{"formula": "InGaZnO4 in the amorphous phase", "case": "O atom (bonded to 3 In and 1 Ga; 2.71 Å from the defect) at an O vacancy holding one H (charge -1; as H on metal; the missing O was bonded to 3 In and 1 Ga; nearest metals In at 1.6 Å, In at 1.8 Å, In at 2.2 Å, Zn at 3.5 Å and Ga at 3.6 Å)", "xc": "r2SCAN meta-GGA", "remark": "such values missed their lab check; a learned potential made the glass; metals trap two of the electrons, and in HSE06 such forms are almost never as stable as charge +1", "nuclear quadrupole coupling constant C_Q of ¹⁷O [MHz]": 4.97, "EFG asymmetry parameter η": 0.81}